First-principles data

At the r2SCAN level, SrHf4(PO4)6 in R-3 shows a me* of 9.50 m_0.
According to r2SCAN+U, Sr6MnIn(BO3)6 in P-1 has a me* of 38.00 m_0.
At the r2SCAN+rVV10 level, KNi(N2HS2)(CN)2 in P21/c shows a me* of 1.90 m_0.
At the r2SCAN+rVV10 level, Sn2PoSe6 in C2/m shows a me* of 0.42 m_0.